DFT results

| Crystal | System | Functional | Remark | Classical capture barrier from the configuration-coordinate curves (electron capture at charge 0) [eV] | Marcus capture barrier (electron capture at charge 0) [eV] |
|---|---|---|---|---|---|
| m-hafnium(IV) oxide | complex of a vacant oxygen site and scandium on the hafnium site, O site, CN = 4 (Hf), d_avg = 2.20 Å, M = 1 μB (q = 0), 0 μB (q = -1), metastable at q = 0 | r²SCAN | such barriers missed their lab check, and real ones can be far lower | 0.05 | 0.05 |